Calculated properties

freestanding Hf₀.₅Zr₀.₅O₂ membrane with (101) faces and 3 cation layers, derived from the tetragonal P42/nmc polymorph, indexed with a 3.6 × 3.6 × 5.2 Å unit cell, Hf and Zr alternating plane by plane, lateral cell vectors relaxed, areas per the as-cut cell, unpassivated faces | HSE06 on r2SCAN+rVV10 geometries (remark: not checked against measurements; the k-mesh can miss a band edge) | ionisation energy (face with the higher vacuum level) 8.16 eV | ionisation energy (face with the lower vacuum level) 8.13 eV | electron affinity (face with the higher vacuum level) 2.54 eV | electron affinity (face with the lower vacuum level) 2.51 eV